formula; case; method; remark; E_ads for reactive adsorption from the gas phase (negative if exothermic) [eV]
adsorbed CF3COOH on a dried amorphous SiO2 surface having strained, exposed Si atoms and 1.4 free OH groups per nm²; coverage 0.69 per nm², reacted: split into C2O2F3 (on Si) and H (on O), 1 O-H bond opened; r2SCAN+rVV10; "this method missed its lab check; one small patch, and a learned potential made the glass; the surface is metastable, as it has a lower form; other products may be lower"; -2.33